formula, space group, case, theory, average DOS within approximately ±0.2 eV of the Fermi level [states/eV per atom]
ordered Ta0.8Nb0.2C, -, "(001) slab, about 9 Å thick, with Hf for the outermost Ta", DFT (PBEsol), 0.188
orthorhombic TaNiGe (001) surface, "Pnma, #62", 14.2 Å film, DFT (PBEsol), 0.765
tetragonal Au3In4Sn2 (100) surface, "I-4m2, #119", 4.6 Å film, HSEsol, 0.452
rhombohedral Ta2NbWC4, "R3m, #160", -, DFT (r2SCAN), 0.333